NaAgCdPbO4 [I-4, no. 82] by vdW-DF3-opt1 -> DOS near EF (about ±0.2 eV) 0.388 states/eV per atom
PbGeSi3 [R3m], on the lattice of SnGeSi3 by DFT (r2SCAN) -> DOS near EF (about ±0.2 eV) 0.108 states/eV per atom
Ti2MoAlN2 [Imm2], at 8 GPa by DFT (PBEsol) -> DOS near EF (about ±0.2 eV) 0.630 states/eV per atom
FeSi [Pm-3m], +2% biaxial strain in the (001) plane by MVS -> DOS near EF (about ±0.2 eV) 0.426 states/eV per atom
Ta2PdSi2 [Immm] by HSE03 -> DOS near EF (about ±0.2 eV) 0.216 states/eV per atom
Mo4Si2CN [P-3m1, no. 164], using the Ti4Si2CN cell parameters by r2SCAN-L -> DOS near EF (about ±0.2 eV) 0.860 states/eV per atom
Ca2PtIn [P4/mmm, no. 123] by DFT (r2SCAN) -> DOS near EF (about ±0.2 eV) 0.468 states/eV per atom
Nb2Ru5Ir [Amm2, no. 38], using the V2Ru5Ir cell parameters by BEEF-vdW -> DOS near EF (about ±0.2 eV) 1.218 states/eV per atom